Relaxed structures from a DFT study of an O vacancy near the interface of SiO2 on relaxed Si0.25Ge0.75(001)

They can include metastable forms and reference structures, such as a clean host or a free molecule. Learned potentials proposed many of the starting structures, and made any amorphous part.

A periodic cell (Ge70H4O71Si66, charge -1, net moment 1 μB), relaxed in HSE06:
211
Lattice="11.2212 0 0 0 11.2212 0 0.0683 0.5976 30.4881" pbc="T T T"
O 10.569 5.561 0.098
O 11.156 0.329 0.359
O 3.591 11.128 0.436
Ge 6.69 1.174 0.497
Ge 1.678 7.415 0.483
O 5.378 9.297 0.46
Si 4.806 4.82 0.729
Si 6.687 6.382 0.737
Si 0.983 1.498 0.828
Si 10.105 10.383 0.83
Si 9.634 4.497 0.894
Si 5.888 8.372 1.718
Si 2.778 0.378 1.814
Ge 5.686 2.933 1.929
Ge 2.914 5.814 1.875
Ge 8.357 0.191 2.029
Ge 0.116 8.647 1.958
Ge 11.053 3.043 2.119
Ge 8.32 5.756 2.331
Ge 4.186 1.605 3.326
Ge 1.467 4.409 3.335
Ge 4.308 7.266 3.282
Ge 7.061 9.819 3.316
Ge 1.599 10.029 3.309
Ge 9.877 7.279 3.42
Ge 9.715 1.596 3.523
Ge 7.024 4.187 3.588
Ge 0.05 0.135 4.739
Si 2.927 8.624 4.741
Ge 5.601 11.306 4.681
Si 2.839 3.006 4.751
Ge 5.579 5.743 4.783
Ge 0.042 5.789 4.775
Si 8.489 8.615 4.819
Si 8.445 2.939 4.993
Ge 1.449 1.595 6.125
Ge 1.485 7.226 6.122
Ge 7.075 7.166 6.13
Si 4.244 9.973 6.145
Ge 7.004 1.484 6.19
Si 4.184 4.362 6.166
Si 9.871 4.383 6.194
Si 9.868 9.98 6.163
Ge 2.859 0.155 7.532
Ge 5.595 2.959 7.548
Ge 5.644 8.588 7.523
Ge 0.039 2.984 7.556
Ge 2.831 5.77 7.558
Ge 8.472 5.768 7.566
Ge 0.037 8.596 7.555
Ge 8.475 11.34 7.576
Ge 4.213 1.57 9.005
Ge 9.853 1.577 8.98
Ge 7.058 4.343 8.966
Ge 1.446 4.355 8.996
Ge 4.236 7.197 8.966
Ge 9.844 7.193 9.001
Ge 7.064 9.936 8.986
Ge 1.47 9.973 8.988
Si 2.849 2.987 10.388
Si 8.478 2.981 10.353
Ge 11.228 5.736 10.399
Ge 5.621 5.756 10.368
Si 2.867 8.582 10.38
Si 8.441 8.575 10.389
Ge 0.044 11.379 10.396
Ge 5.647 11.357 10.387
Ge 7.088 1.603 11.736
Si 4.212 4.366 11.742
Si 9.824 9.963 11.706
Ge 1.475 1.605 11.798
Si 9.822 4.328 11.764
Ge 1.468 7.153 11.751
Ge 7.035 7.176 11.78
Si 4.248 9.945 11.755
Ge 5.656 3.038 13.107
Ge 8.424 5.7 13.147
Ge 11.178 8.537 13.067
Ge 8.505 11.391 13.113
Ge 11.245 3.011 13.204
Ge 2.855 5.722 13.198
Ge 5.588 8.563 13.209
Ge 2.919 11.373 13.15
Ge 1.406 9.928 14.409
Ge 9.815 7.108 14.541
Ge 7.145 9.945 14.51
Ge 4.349 1.616 14.561
Ge 9.86 1.578 14.611
Ge 1.452 4.35 14.708
Ge 6.987 4.401 14.654
Ge 4.202 7.119 14.684
Si 8.418 2.977 15.929
Si 8.433 8.492 15.924
Si 2.684 8.558 15.905
Ge 0.098 11.32 15.929
Ge 5.789 11.355 15.949
Si 2.877 2.858 16.017
Ge 11.235 5.837 16.087
Ge 5.706 5.889 16.209
Ge 3.835 10.319 16.99
Si 2.07 0.828 17.087
Si 6.359 8.143 17.105
Si 10.262 9.496 17.06
Si 0.813 7.847 17.23
Si 7.213 1.549 17.334
Si 4.271 4.282 17.337
Ge 9.817 4.274 17.394
H 10.788 3.252 18.032
O 8.408 0.925 18.311
O 3.292 5.072 18.45
Si 5.525 2.658 18.527
H 4.04 10.006 18.475
O 9.884 9.962 18.604
O 6.737 8.345 18.718
O 1.865 0.814 18.75
O 0.992 7.702 18.884
O 4.367 1.583 18.99
Si 8.719 5.646 19.128
Si 9.034 11.097 19.368
O 0.877 5.215 19.608
Si 2.916 1.592 19.697
Si 2.377 4.64 19.709
O 9.907 6.613 19.723
O 2.294 3.059 19.839
O 6.174 3.185 19.921
Si 0.285 6.688 19.927
Si 6.773 9.148 20.09
O 7.765 10.414 20.107
O 10.022 0.601 20.459
O 8.095 4.88 20.452
O 5.306 9.684 20.577
Si 6.686 4.278 20.966
O 2.971 5.175 21.105
O 5.574 5.444 21.067
O 3.119 1.007 21.178
O 7.273 8.078 21.207
O 3.995 7.54 21.314
O 0.625 7.111 21.453
Si 4.206 5.991 21.698
Si 4.461 9.008 21.784
Si 10.547 11.435 21.945
O 3.162 9.849 22.215
O 9.955 9.952 22.185
O 0.928 11.367 22.224
O 6.854 3.518 22.376
Si 2.542 11.339 22.376
Si 6.938 8.03 22.775
O 9.925 1.241 23.023
Si 0.478 6.882 23.036
O 5.522 8.802 23.021
O 6.869 6.495 23.25
O 4.175 5.803 23.306
O 11.001 5.47 23.391
Si 9.651 9.145 23.536
O 8.116 8.706 23.614
O 10.719 7.972 23.68
O 3.077 0.665 23.808
O 1.897 6.986 23.795
Si 6.571 3.04 23.884
O 5.196 2.215 24.041
Si 9.326 1.949 24.337
O 7.717 1.988 24.312
O 9.842 3.451 24.362
Si 3.18 6.296 24.48
Si 10.128 4.986 24.657
Si 7.163 5.893 24.719
O 6.57 4.384 24.809
O 9.809 10.088 24.792
Si 4.08 1.382 24.858
O 8.763 5.818 24.885
O 2.778 5.01 25.355
O 3.92 7.369 25.435
O 9.793 1.235 25.716
O 3.211 2.446 25.698
O 6.505 6.934 25.785
O 4.75 11.574 25.937
O 10.974 5.128 26.017
Si 10.269 10.948 26.022
O 0.658 10.862 26.156
Si 3.222 3.883 26.409
Si 5.159 7.577 26.455
O 5.211 9.149 26.859
O 4.655 4.208 27.072
Si 4.523 10.584 27.214
O 9.614 10.318 27.361
O 2.923 10.437 27.411
O 2.2 3.855 27.633
Si 10.733 5.077 27.603
Si 1.454 11.052 27.551
O 4.947 6.723 27.815
O 1.378 1.393 27.894
O 9.23 5.579 27.956
O 10.959 3.563 28.172
Si 5.223 5.176 28.228
O 6.791 4.793 28.335
O 0.579 6.103 28.271
Si 1.2 2.893 28.428
O 5.072 11.164 28.645
Si 10.317 9.762 28.704
O 0.656 10.229 28.692
O 10.35 8.165 28.87
Si 8.068 5.445 29.068
Si 0.179 7.083 29.502
H 7.437 2.318 29.732
O 4.523 4.958 29.665
O 7.539 6.843 29.741
O 9.511 10.402 29.939
O 1.573 2.892 29.988
O 8.659 4.486 30.251
Si 5.115 11.338 30.284
H 2.751 9.024 30.421

A periodic cell (Ge70H4O71Si66, charge -2), relaxed in HSE06:
211
Lattice="11.2212 0 0 0 11.2212 0 0.0683 0.5976 30.4881" pbc="T T T"
O 10.571 5.554 0.097
O 11.155 0.335 0.352
O 3.586 11.13 0.429
Ge 6.687 1.174 0.496
Ge 1.677 7.413 0.484
O 5.371 9.298 0.458
Si 4.804 4.821 0.728
Si 6.683 6.384 0.739
Si 0.98 1.503 0.83
Si 10.104 10.388 0.822
Si 9.631 4.495 0.896
Si 5.884 8.373 1.718
Si 2.776 0.379 1.811
Ge 5.684 2.934 1.928
Ge 2.913 5.812 1.877
Ge 8.355 0.19 2.027
Ge 0.112 8.65 1.954
Ge 11.048 3.043 2.124
Ge 8.318 5.757 2.331
Ge 4.184 1.604 3.325
Ge 1.465 4.408 3.338
Ge 4.307 7.265 3.283
Ge 7.058 9.819 3.315
Ge 1.597 10.03 3.307
Ge 9.875 7.28 3.419
Ge 9.712 1.593 3.526
Ge 7.022 4.186 3.589
Ge 0.048 0.134 4.742
Si 2.924 8.624 4.74
Ge 5.6 11.307 4.681
Si 2.837 3.004 4.752
Ge 5.577 5.742 4.785
Ge 0.041 5.79 4.777
Si 8.486 8.614 4.819
Si 8.442 2.937 4.995
Ge 1.447 1.593 6.128
Ge 1.484 7.226 6.125
Ge 7.073 7.165 6.132
Si 4.242 9.972 6.144
Ge 7.001 1.483 6.194
Si 4.181 4.361 6.168
Si 9.87 4.38 6.194
Si 9.865 9.978 6.165
Ge 2.858 0.153 7.535
Ge 5.641 8.587 7.523
Ge 0.038 2.982 7.56
Ge 5.592 2.959 7.552
Ge 2.829 5.768 7.562
Ge 8.471 5.765 7.566
Ge 0.034 8.595 7.559
Ge 8.473 11.338 7.58
Ge 4.211 1.568 9.009
Ge 9.852 1.575 8.985
Ge 7.058 4.342 8.97
Ge 1.445 4.353 9.003
Ge 4.234 7.195 8.97
Ge 9.841 7.188 9.002
Ge 7.06 9.933 8.989
Ge 1.468 9.972 8.992
Si 2.851 2.985 10.394
Si 8.477 2.979 10.358
Ge 11.225 5.734 10.404
Ge 5.622 5.756 10.373
Si 2.862 8.579 10.385
Si 8.437 8.568 10.389
Ge 0.043 11.376 10.404
Ge 5.645 11.355 10.393
Ge 7.09 1.6 11.741
Si 4.218 4.363 11.747
Si 9.821 9.951 11.705
Ge 1.474 1.605 11.805
Si 9.82 4.324 11.771
Ge 1.465 7.15 11.758
Ge 7.031 7.176 11.79
Si 4.244 9.943 11.76
Ge 5.668 3.042 13.118
Ge 11.166 8.527 13.077
Ge 8.509 11.382 13.111
Ge 11.247 3.01 13.213
Ge 2.854 5.716 13.199
Ge 8.419 5.696 13.154
Ge 5.581 8.564 13.219
Ge 2.914 11.37 13.159
Ge 1.395 9.924 14.416
Ge 7.141 9.949 14.517
Ge 4.349 1.619 14.564
Ge 9.85 1.576 14.608
Ge 9.813 7.09 14.56
Ge 1.438 4.37 14.717
Ge 7.011 4.384 14.678
Ge 4.195 7.115 14.692
Si 8.488 3.004 15.947
Si 2.667 8.55 15.908
Si 8.422 8.484 15.927
Ge 0.087 11.319 15.934
Si 2.871 2.867 16.008
Ge 5.789 11.365 15.955
Ge 11.187 5.789 16.116
Ge 5.723 5.896 16.212
Ge 3.826 10.319 16.976
Si 2.065 0.839 17.08
Si 6.349 8.153 17.098
Si 10.254 9.484 17.069
Si 0.794 7.812 17.223
Si 7.23 1.579 17.312
Si 4.276 4.287 17.33
Ge 9.893 4.181 17.537
H 11.019 3.089 17.69
O 8.401 0.927 18.303
O 3.285 5.074 18.436
Si 5.543 2.675 18.523
H 4.027 10.01 18.464
O 9.864 9.964 18.61
O 1.882 0.832 18.747
O 6.671 8.5 18.692
O 0.988 7.66 18.873
O 4.396 1.58 18.984
Si 8.56 5.771 19.092
Si 9.028 11.113 19.366
O 0.865 5.178 19.599
Si 2.947 1.593 19.691
Si 2.375 4.644 19.7
O 9.887 6.61 19.732
O 2.347 3.063 19.871
O 6.176 3.203 19.921
Si 0.247 6.649 19.907
Si 6.745 9.221 20.098
O 7.768 10.463 20.151
O 10.031 0.617 20.45
O 8.122 4.895 20.499
O 5.287 9.757 20.621
Si 6.711 4.301 20.956
O 2.962 5.215 21.087
O 5.574 5.452 21.071
O 3.141 0.984 21.168
O 7.229 8.115 21.192
O 4.012 7.566 21.314
O 0.641 7.071 21.434
Si 4.21 6.008 21.681
Si 4.452 9.034 21.804
Si 10.547 11.45 21.933
O 9.984 9.955 22.172
O 0.926 11.408 22.227
O 3.137 9.847 22.25
O 6.827 3.522 22.375
Si 2.539 11.35 22.373
Si 6.926 8.058 22.763
O 9.898 1.234 23.021
Si 0.472 6.85 23.007
O 5.51 8.822 23.045
O 6.871 6.524 23.247
O 4.164 5.818 23.294
O 11.014 5.434 23.39
Si 9.658 9.133 23.506
O 10.682 7.925 23.637
O 8.109 8.745 23.59
O 3.068 0.683 23.808
O 1.876 6.983 23.803
Si 6.555 3.058 23.876
O 5.179 2.237 24.06
Si 9.302 1.941 24.334
O 7.694 2 24.316
O 9.837 3.436 24.391
Si 3.17 6.3 24.467
Si 10.125 4.976 24.65
Si 7.163 5.906 24.706
O 6.561 4.403 24.806
O 9.859 10.044 24.784
Si 4.068 1.391 24.861
O 8.763 5.816 24.874
O 2.781 5.01 25.35
O 3.911 7.368 25.433
O 9.755 1.203 25.706
O 3.194 2.442 25.717
O 6.507 6.944 25.783
O 4.74 11.577 25.937
O 10.966 5.132 26.017
Si 10.269 10.931 26.009
O 0.658 10.888 26.162
Si 3.216 3.887 26.408
Si 5.154 7.578 26.445
O 5.201 9.15 26.857
O 4.651 4.206 27.074
Si 4.517 10.586 27.211
O 9.614 10.296 27.349
O 2.917 10.442 27.419
O 2.195 3.868 27.637
Si 10.728 5.082 27.599
Si 1.451 11.063 27.557
O 4.945 6.724 27.808
O 1.383 1.402 27.916
O 9.226 5.583 27.958
O 10.956 3.569 28.174
Si 5.22 5.179 28.224
O 6.788 4.794 28.336
O 0.573 6.109 28.268
Si 1.199 2.906 28.434
O 5.072 11.164 28.642
Si 10.313 9.76 28.7
O 0.65 10.231 28.69
O 10.345 8.165 28.883
Si 8.064 5.447 29.069
Si 0.178 7.082 29.506
H 7.434 2.315 29.729
O 4.519 4.964 29.661
O 7.536 6.846 29.741
O 9.506 10.413 29.929
O 1.569 2.911 29.996
O 8.655 4.487 30.251
Si 5.111 11.339 30.282
H 2.748 9.02 30.414

A periodic cell (Ge140H8O143Si132), relaxed in HSE06:
423
Lattice="11.2212 11.2212 0 -11.2212 11.2212 0 0.0683 0.5976 30.4881" pbc="T T T"
O -0.642 5.559 0.099
O -0.649 16.803 0.116
O -0.068 0.308 0.369
O -7.623 11.114 0.444
O -0.08 11.531 0.366
Ge 1.674 7.416 0.489
O -5.828 9.296 0.452
O 5.382 9.293 0.462
O 3.587 11.113 0.461
Ge -4.533 12.393 0.495
Ge 6.682 12.389 0.494
Ge 1.679 18.641 0.498
Si 4.804 4.822 0.731
Si -4.529 6.384 0.743
Si 4.802 16.051 0.719
Si -4.531 17.605 0.749
Si 0.986 1.48 0.804
Si -1.132 10.367 0.833
Si 10.098 10.368 0.833
Si 0.975 12.701 0.802
Si -1.583 4.494 0.885
Si -1.58 15.725 0.896
Si -5.331 8.375 1.719
Si 5.886 8.372 1.726
Si -8.444 11.593 1.811
Si 2.763 11.597 1.823
Ge 2.908 5.809 1.876
Ge -5.542 14.151 1.929
Ge 5.673 14.154 1.919
Ge 2.913 17.032 1.88
Ge 0.105 8.637 1.964
Ge -2.873 11.41 2.034
Ge 8.35 11.408 2.027
Ge 0.108 19.86 1.971
Ge -0.159 3.036 2.097
Ge -0.158 14.261 2.1
Ge -2.894 5.75 2.328
Ge -2.897 16.974 2.337
Ge 1.461 4.398 3.332
Ge -6.922 7.271 3.283
Ge 4.293 7.27 3.282
Ge -4.157 9.816 3.325
Ge 7.064 9.817 3.323
Ge -9.626 10.024 3.313
Ge 1.587 10.022 3.314
Ge -7.045 12.828 3.327
Ge 4.173 12.833 3.326
Ge 1.465 15.62 3.336
Ge -1.354 7.272 3.428
Ge -1.354 18.496 3.433
Ge -1.508 1.602 3.509
Ge -1.507 12.826 3.512
Ge -4.199 15.408 3.586
Ge 7.021 15.407 3.578
Ge 0.047 0.14 4.737
Ge -5.624 11.306 4.684
Ge 5.596 11.309 4.68
Ge 0.045 11.36 4.74
Si 2.833 3.004 4.762
Ge -5.64 5.75 4.782
Ge 0.038 5.781 4.778
Ge 5.575 5.752 4.78
Si -8.301 8.623 4.754
Si -2.737 8.607 4.837
Si 2.916 8.622 4.753
Si 8.482 8.611 4.837
Si 2.835 14.226 4.767
Ge 0.039 17.002 4.78
Si -2.779 2.938 4.988
Si -2.777 14.159 4.994
Ge 1.443 1.591 6.137
Ge 1.48 7.219 6.127
Si 4.239 9.974 6.15
Ge 1.445 12.809 6.138
Ge -4.155 18.382 6.147
Ge 1.482 18.441 6.128
Si -1.355 4.377 6.199
Si 4.184 4.367 6.165
Ge -4.148 7.157 6.153
Si -6.98 9.974 6.155
Si -1.35 9.98 6.166
Si 9.87 9.983 6.165
Ge -4.218 12.702 6.191
Ge 7.002 12.703 6.188
Si -1.353 15.598 6.203
Si 4.189 15.587 6.168
Ge -5.58 8.59 7.541
Ge 5.637 8.592 7.54
Ge 0.033 2.982 7.57
Ge -2.746 5.753 7.591
Ge 2.832 5.768 7.566
Ge 0.036 8.593 7.566
Ge -2.744 11.338 7.58
Ge 8.475 11.341 7.58
Ge -8.366 11.374 7.551
Ge 2.858 11.37 7.552
Ge -5.627 14.184 7.55
Ge 0.037 14.199 7.571
Ge 5.597 14.18 7.554
Ge -2.755 16.979 7.582
Ge 2.834 16.988 7.565
Ge 0.033 19.816 7.562
Ge -1.376 1.576 8.992
Ge 1.447 4.355 9.004
Ge -6.989 7.193 8.975
Ge -1.372 7.191 9.017
Ge 4.231 7.193 8.977
Ge -4.151 9.941 8.996
Ge 7.066 9.943 8.996
Ge -9.759 9.967 9.002
Ge 1.469 9.961 9.008
Ge -7.011 12.804 9.013
Ge -1.372 12.791 8.993
Ge 4.214 12.794 9.016
Ge -4.163 15.546 8.986
Ge 7.062 15.54 8.993
Ge 1.453 15.571 9.002
Ge -1.385 18.416 9.006
Ge 0.02 5.736 10.421
Si -2.778 8.577 10.403
Si 2.87 8.573 10.408
Ge -5.569 11.372 10.394
Ge 0.037 11.369 10.414
Ge 5.654 11.367 10.408
Si -8.376 14.215 10.408
Si -2.744 14.18 10.386
Si 2.851 14.206 10.408
Si 8.477 14.175 10.402
Ge -5.602 16.971 10.379
Ge 0.006 16.955 10.396
Ge 5.62 16.969 10.377
Si -2.784 19.801 10.402
Si 2.865 19.798 10.393
Ge 0.031 22.598 10.412
Si -6.972 9.96 11.744
Si -1.398 9.951 11.738
Si -1.41 21.184 11.733
Si -1.392 4.325 11.781
Ge 1.487 7.141 11.792
Ge -4.187 7.173 11.775
Si 4.259 9.945 11.765
Ge -9.759 12.83 11.803
Ge -4.128 12.805 11.789
Ge 1.47 12.819 11.805
Ge 7.093 12.797 11.81
Si -1.388 15.541 11.768
Si -7.005 15.59 11.767
Si 4.224 15.581 11.764
Ge -4.185 18.392 11.779
Ge 1.463 18.365 11.753
Ge -0.025 8.535 13.096
Ge -8.303 11.38 13.142
Ge -5.571 14.26 13.144
Ge -2.783 16.931 13.141
Ge -0.028 19.769 13.067
Ge 0.023 3.008 13.228
Ge -2.794 5.715 13.152
Ge -5.631 8.574 13.187
Ge 5.602 8.557 13.219
Ge -2.722 11.349 13.182
Ge 8.493 11.334 13.213
Ge 2.924 11.37 13.152
Ge 0.025 14.221 13.218
Ge 5.661 14.267 13.166
Ge 2.837 16.925 13.203
Ge 2.876 5.711 13.261
Ge 1.423 9.935 14.425
Ge 1.402 21.175 14.403
Ge -1.359 18.308 14.524
Ge -1.38 7.083 14.553
Ge -4.126 9.912 14.578
Ge 7.109 9.87 14.626
Ge -6.879 12.819 14.576
Ge -1.361 12.795 14.633
Ge 4.354 12.808 14.582
Ge 9.843 12.817 14.642
Ge 4.134 18.416 14.626
Ge 1.454 4.337 14.739
Ge 4.209 7.172 14.725
Ge 1.463 15.545 14.722
Ge -4.212 15.643 14.652
Ge 6.997 15.675 14.688
Si -2.708 8.518 15.933
Ge 0.113 11.326 15.945
Si 2.66 19.822 15.914
Ge 0.097 22.558 15.932
Si 2.679 8.587 15.952
Ge 5.768 11.346 16.006
Ge -5.459 11.361 15.994
Si -8.325 14.087 16.043
Si 2.903 14.08 16.04
Si -2.805 14.209 15.952
Si 8.423 14.234 15.997
Si -2.688 19.667 15.97
Ge 0.011 5.808 16.142
Ge 0.03 17.04 16.099
Ge 5.556 17.149 16.137
Ge -5.533 17.084 16.224
Ge -7.45 10.373 17.025
Si -0.905 9.508 17.104
Ge 3.779 10.374 17.054
Si -9.174 12.08 17.112
Si 2.057 12.082 17.129
Si -0.902 20.73 17.092
Si 0.83 19.056 17.243
Si 0.826 7.828 17.262
Si -4.012 12.774 17.347
Si 7.198 12.777 17.347
Si -4.168 7.387 17.421
Si -6.945 15.499 17.392
Ge -1.443 15.54 17.408
Si 4.241 15.538 17.38
Ge -1.323 4.199 17.499
Si -3.941 18.436 17.599
H -0.309 3.154 17.985
H -0.522 14.544 18.133
O -2.807 12.134 18.291
O 8.394 12.152 18.317
O -3.481 6.274 18.375
O -4.735 8.549 18.448
O 3.307 5.08 18.496
O 6.59 8.414 18.53
H -7.257 10.009 18.494
H 3.988 10.026 18.524
Si 5.527 13.913 18.534
O 3.229 16.312 18.462
O -1.328 9.956 18.635
Si -5.697 13.864 18.555
O -1.321 21.198 18.618
O -9.381 12.038 18.768
O 1.851 12.045 18.786
O 1.009 7.709 18.911
O 1.01 18.93 18.893
O -6.874 12.79 18.959
O 4.33 12.875 18.972
Si -2.547 17.002 18.982
Si -2.352 5.503 19.229
Si -2.214 11.088 19.372
Si 9.013 11.095 19.372
O 0.882 5.22 19.616
O 0.812 16.461 19.628
O -1.356 17.926 19.637
Si 2.373 4.634 19.744
Si -8.308 12.805 19.706
Si 2.897 12.856 19.718
Si 2.31 15.883 19.728
O 2.294 3.052 19.836
O -1.286 6.604 19.777
O 2.22 14.3 19.831
Si -4.574 9.163 19.939
O 6.235 14.393 19.907
Si 0.237 17.947 19.924
Si 0.315 6.698 19.966
Si 6.699 9.127 19.976
O -3.513 10.373 20.027
O 7.728 10.361 20.034
O -5.088 14.382 19.965
O -3.271 16.238 20.241
O -3.092 4.847 20.519
O -6.014 9.703 20.478
O 5.242 9.662 20.469
O -1.26 11.839 20.465
O 9.973 11.832 20.471
Si -4.573 15.559 20.921
O -4.094 8.008 20.985
Si 6.69 15.487 20.982
O 5.538 16.621 21.029
O -5.72 16.683 21.034
O 7.188 8.011 21.054
O 2.928 16.396 21.117
O 2.926 5.154 21.157
O -8.067 12.225 21.175
O 3.169 12.298 21.193
O 3.97 18.746 21.25
O 3.916 7.546 21.281
O 0.659 7.133 21.477
O 0.536 18.372 21.451
Si 4.155 6.011 21.709
Si -6.805 9.004 21.716
Si 4.421 9.015 21.716
Si 4.187 17.205 21.678
Si -0.657 11.48 21.935
Si 10.551 11.465 21.949
O -8.094 9.839 22.188
O 3.152 9.889 22.161
O -1.171 9.975 22.177
O -10.284 11.439 22.202
O 0.952 11.461 22.162
O -1.199 21.182 22.182
O -4.302 14.844 22.339
Si -8.673 11.348 22.373
Si 2.557 11.386 22.364
O 6.836 14.718 22.379
Si -4.303 7.996 22.592
Si 6.923 8.01 22.65
O -5.695 8.794 22.901
O 5.522 8.805 22.912
O -1.282 12.485 23.026
O 9.907 12.474 23.027
Si 0.449 18.123 23.04
O -4.343 6.481 23.137
Si 0.484 6.902 23.061
O -4.354 17.716 23.181
O 4.17 5.854 23.314
O 4.178 17.048 23.286
O -0.213 5.484 23.38
O -3.095 8.691 23.352
O 8.118 8.7 23.438
O -0.249 16.709 23.377
Si -1.578 9.149 23.487
Si -1.578 20.377 23.515
O -0.505 7.99 23.695
O 1.892 18.207 23.75
O -0.501 19.22 23.724
O 1.895 7.02 23.823
O -8.115 11.88 23.797
O 3.079 11.886 23.812
Si -4.644 14.311 23.829
Si 6.561 14.273 23.898
O 5.192 13.442 24.045
O -6.009 13.456 23.955
Si -1.891 13.186 24.342
O 7.715 13.239 24.341
O -3.495 13.27 24.264
O -1.371 3.464 24.364
Si 9.324 13.185 24.351
O -1.33 14.671 24.417
Si 3.177 6.33 24.501
Si 3.171 17.533 24.459
Si -1.102 5.005 24.641
Si -4.07 5.927 24.638
Si -1.101 16.224 24.661
Si -4.079 17.141 24.671
O -2.471 5.843 24.821
O -1.576 10.046 24.791
Si -7.104 12.631 24.82
O -4.695 15.642 24.771
O 6.549 15.646 24.778
O -1.55 21.311 24.791
Si 4.075 12.616 24.864
O -2.483 17.036 24.851
O 2.772 16.251 25.34
O 2.781 5.039 25.365
O 3.913 7.406 25.447
O 3.9 18.62 25.404
O -7.974 13.702 25.646
O -4.727 6.996 25.673
O 6.499 6.98 25.724
O -1.479 12.42 25.706
O 9.799 12.455 25.715
O 3.199 13.688 25.68
O -6.43 11.621 25.916
O 4.744 11.596 25.946
O -0.269 5.171 26.005
Si -1.032 10.901 26.003
Si 10.226 10.928 26.006
O -0.256 16.426 26.014
O 0.583 10.793 26.107
O 0.617 22.018 26.1
Si 3.234 3.896 26.399
Si -6.059 7.611 26.397
Si 5.17 7.606 26.446
Si 3.211 15.122 26.397
O -6.012 9.181 26.809
O 5.207 9.174 26.86
O -6.562 15.447 27.073
O 4.642 15.449 27.064
Si -6.696 10.614 27.176
Si 4.492 10.595 27.209
O -8.303 10.477 27.33
O -1.661 10.29 27.362
O 9.594 10.314 27.363
O 2.885 10.447 27.352
Si -9.789 11.044 27.48
Si 1.404 11.039 27.485
O 2.201 3.834 27.612
Si -0.495 5.095 27.591
O 2.183 15.073 27.615
Si -0.49 16.323 27.599
O 4.988 6.739 27.801
O -9.904 12.613 27.794
O 1.314 12.612 27.79
O 4.989 17.968 27.755
O -1.995 5.597 27.955
O -1.989 16.828 27.963
O -0.271 3.576 28.143
O -0.282 14.794 28.134
Si -5.985 16.413 28.224
Si 5.228 16.426 28.202
O 0.582 6.107 28.267
O -4.422 16.016 28.341
O 6.79 16.02 28.325
O 0.59 17.318 28.291
Si 1.179 2.876 28.38
Si 1.169 14.097 28.376
O -6.171 11.161 28.631
Si -0.928 9.755 28.698
O 0.626 10.241 28.659
O 5.017 11.163 28.652
Si -0.897 20.982 28.693
O 0.663 21.455 28.652
O -0.876 8.16 28.875
O -0.856 19.386 28.863
Si -3.158 5.452 29.063
Si -3.149 16.677 29.073
Si 0.181 7.084 29.499
Si 0.187 18.309 29.509
O 4.52 16.24 29.642
O -3.689 6.847 29.744
H 7.436 13.54 29.737
H -3.771 13.551 29.745
O -6.695 16.208 29.66
O -3.684 18.07 29.753
O 1.561 2.836 29.94
O -1.725 10.389 29.942
O 9.522 10.389 29.937
O 1.55 14.054 29.937
O -2.564 4.491 30.245
Si -6.107 11.332 30.27
Si 5.1 11.331 30.288
O -2.553 15.716 30.253
H 2.747 9.031 30.436
H 2.753 20.256 30.447
